{"compound": "amorphous HfO2 substrate with 6.7 OH sites per square nanometer bearing the surface-bound MoOCl3 and Cl fragments of a dissociated MoOCl4 molecule", "system": "reaction MoOCl3* + H2 → MoHCl3(OH)* (with further changes of bonds), 1.19 nm² supercell, gas pressure 10 Pa", "method": "transition-state theory on r²SCAN+rVV10", "remark": "not checked against measurements; one patch of a glass that a learned potential made; other bonds change too; the precursor's own reaction is doubtful; the reference surface relaxed to a lower form; with estimated vibrations", "log10 of the forward prefactor in s⁻¹ at 250 °C, with the adsorbed state as the initial state": 8.7, "log10 of the forward rate constant from the adsorbed state (s⁻¹) at 250 °C": -7.9}
{"compound": "W-substituted InGaZnO4 (R3m, 25% of the Zn sublattice, 3.1×10²¹ cm⁻³)", "system": "periodically doped crystal, Ga and Zn segregated by layer, neutral dopants in a Cs configuration, cell held at the pristine r2SCAN size and shape, no spin-orbit interaction", "method": "HSE06 on r²SCAN geometries", "remark": "not checked against measurements", "calculated band gap Eg of the undoped host [eV]": 2.996}
{"compound": "a-Si3N4 with 4.3 NH2/nm² and 4.3 NH/nm²", "system": "tetrakis(dimethylamido)molybdenum adsorbed on a full inhibitor layer of acetylacetone (enol) (bound by Hacac + NH2* → C5H7O2* + NH3; 3.4 per nm²), less one molecule per cell,, 1.16 nm² periodic slab model", "method": "HSE06-D3(BJ)//r²SCAN+rVV10", "remark": "not checked against measurements; one patch of a glass that a learned potential made; the slab has a lower form", "molecular E_ads, negative for exothermic adsorption [eV]": -0.55}
{"compound": "hydroxylated (0001) face of hexagonal wurtzite ZnO with OH in bridging positions at 5.6 groups per nm²", "system": "reaction O-H* + Hf(NMe2)4 → O-Hf(NMe2)3* + HNMe2 (Hf(NMe2)4 = tetrakis(dimethylamido)hafnium), 1.08 nm² supercell, gas pressure 10 Pa", "method": "transition-state theory on rev-vdW-DF2//r²SCAN+rVV10", "remark": "this method missed its lab check on sticking probabilities; crowded by its periodic images; the polar slab has an unscreened field", "log10 of the backward rate constant (s⁻¹) at 250 °C": 6.2, "log10 of the reactive sticking probability at 250 °C": 0.0}
{"compound": "amorphous indium gallium oxide with an atomic In:Ga ratio of 1:5", "system": "O atom (bonded to 1 In and 2 Ga at 1.79 to 2.16 Å), no defects, quench #1", "method": "r²SCAN", "remark": "such values missed their lab check; a learned potential made the glass", "oxygen-17 quadrupolar coupling C_Q [MHz]": 5.18, "quadrupole asymmetry parameter η": 0.28}
{"compound": "a-InGaZnO4 (cooling rate 3 K/ps)", "system": "O atom (of a hydroxyl; neighbours Zn at 2.02 Å (which has 4 O), Ga at 2.16 Å (5 O), In at 2.32 Å (6 O); H at 0.991 Å; 0.99 Å from the defect) at interstitial H (charge +1; as a hydroxyl; nearest metals Zn at 2.4 Å, Zn at 2.5 Å, In at 2.6 Å, Ga at 2.9 Å and In at 3.0 Å)", "method": "LAK with a full core hole on r²SCAN geometries", "remark": "such values missed their lab check; a learned potential made the glass; includes a lasting rearrangement of the glass", "O K-edge absorption onset shift relative to the same atom without the defect [eV]": 1.70, "O K-edge absorption centroid shift relative to the same atom without the defect [eV]": 0.91}
{"compound": "amorphous indium zinc oxide with an atomic In:Zn ratio of 1:3", "system": "In atom (bonded to 5 O at 2.08 to 2.31 Å), no defects, quench #3", "method": "r²SCAN", "remark": "such values missed their lab check, which had only other elements; a learned potential made the glass", "¹¹⁵In quadrupole coupling C_Q (eQV_zz/h) [MHz]": 259, "quadrupole asymmetry parameter η": 0.75}
{"compound": "an isolated pair of neutral F and Bi atoms", "system": "lowest electronic state found, relative to the separate atoms", "method": "scalar-relativistic ωB97M-V", "remark": "not checked against measurements; lacks spin-orbit coupling, which matters here", "potential energy of interaction with the atoms 1.5 Å apart [eV]": 3.400, "potential energy of interaction with the atoms 1.6 Å apart [eV]": -0.080, "potential energy of interaction with the atoms 1.8 Å apart [eV]": -3.246}
{"compound": "CdTe(111) slab", "space_group": "F-43m", "system": "outermost Cd atom on one side of a stepped slab, thickness 18.9 Å, in-plane cell 9.27 Å × 9.27 Å, cell angle 60°", "method": "r²SCAN", "remark": "may depend on the slab's thickness", "Bader partial charge QB (min. of 2 distinct values) [e]": 0.55, "q_Bader (higher of 2 distinct values) [e]": 0.63, "nearest-neighbor Cd–Te distance (smaller of 2 distinct values) [angstrom]": 2.741, "nearest-neighbor Cd–Te distance (larger of 2 distinct values) [angstrom]": 2.796}
{"compound": "GaSb-I", "system": "In substituting for Ga, at the chemical-potential limit giving the lowest formation energy, Δμ(In) = -0.41 eV, Δμ(Ga) = -0.42 eV (elemental references)", "method": "r²SCAN+rVV10 with HSE06 band edges", "remark": "an unsure finite-size correction; not checked against measurements", "formation energy at the VBM for charge state 0 [eV]": 0.14, "formation energy with the Fermi level at midgap [eV]": 0.14}
{"compound": "Al", "space_group": "Fm-3m", "system": "Os substituting for Al at the (111) coherent twin boundary", "method": "PBEsol on rescaled r²SCAN geometries (VASP)", "remark": "not checked against measurements; the reference site may not be converged", "E_seg at the site nearest the fault plane, negative for binding [eV]": 0.004, "ΔE_seg (most favorable site near the fault, negative = segregation favored) [eV]": -0.017}
{"compound": "α-Al2O3", "system": "H at an interstitial site paired with H at an interstitial site, charge 0, Ci symmetry, local vibrational mode: the highest of 5, mainly a stretch of H-H", "method": "r²SCAN", "harmonic isotopic wavenumber shift for H → D substitution at both H sites of the defect [1/cm]": -1387.0, "harmonic H/D frequency ratio with both H atoms of the defect replaced by D": 1.414}
{"compound": "SiHF3* → SiF3* + H* on the Si-terminated Mo3Si(110) surface", "method": "harmonic transition-state theory on r²SCAN+rVV10//rev-vdW-DF2", "remark": "the same calculation in rev-vdW-DF2 missed its lab check on barriers", "log₁₀ of the forward rate constant kf (s⁻¹) at 200 °C": 12.3, "log₁₀ of the forward rate constant kf (s⁻¹) at 300 °C": 12.6, "log₁₀ of the forward rate constant kf (s⁻¹) at 400 °C": 12.8, "log10 of the reverse rate constant in s⁻¹ at 300 °C, per site at unit coverages": 13.1, "log₁₀ of the surface reaction probability per collision from the gas phase at 300 °C": 0.0}
{"compound": "rutile TiO2", "space_group": "P4_2/mnm", "system": "H at an interstitial site paired with H at an interstitial site, charge 0, spin 1, about C1 symmetry, nucleus: O with 3 Ti at 1.88 to 2.03 Å, 2.03 Å from the atom with the most spin", "method": "r²SCAN on HSE06 geometries", "remark": "the sign means little, as η is near 1", "eQV_zz/h at the ¹⁷O nucleus [MHz]": 1.12}
{"compound": "a-InGaZnO (In:Ga:Zn = 1:1:4)", "system": "Zn atom (bonded to 5 O; to 4 O without the defect; 3.65 Å from the defect) at an O vacancy holding two H (charge 0; as two H on metals; the missing O was bonded to 2 Ga and 1 Zn; nearest metals Zn at 1.9 Å, Ga at 1.9 Å, Ga at 2.1 Å, Ga at 3.0 Å and Ga at 3.1 Å)", "method": "r²SCAN", "remark": "not checked against measurements; a learned potential made the glass; includes a lasting rearrangement of the glass; with the core hole its sign may differ", "Zn 1s XPS binding energy shift (initial-state approximation) referenced to the mean of all Zn sites in the defect-free film [eV]": -0.48, "defect-induced initial-state shift in the Zn 1s binding energy of the same atom [eV]": -0.28}
{"compound": "Al solutes at the symmetric Σ11 (332)[1-10] tilt boundary in fcc Cu", "system": "sitting substitutionally on Cu positions, solute excess counted as 0.83 solute atoms per nm²", "method": "r²SCAN", "closest Al-Cu approach [angstrom]": 2.52, "Al solute Bader net charge [e]": 1.54, "Δδn (normal expansion, relative to clean GB) [angstrom]": 0.02}